With r²SCAN, we obtain for Hf$_{3}$CoSi$_{3}$ [Cmcm] an atomic volume of 15.7 Å³ per atom.
Calculations on Ca3HfZrO7 [P21] with r²SCAN (remark: without LO-TO splitting) yield a highest Γ-point phonon frequency of 763 cm^-1.
Calculations on In$_{2}$Si$_{5}$N$_{8}$ [Pmn2$_{1}$] with r²SCAN yield a calculated density of 4.36 g cm⁻³, an energy above the convex hull of competing phases of 159 meV/atom and an E$_{coh}$ per atom of 5.29 eV atom⁻¹.
With r²SCAN, we obtain for Al$_{5}$SnAs$_{3}$Te [Cm] a bulk modulus of 61 GPa.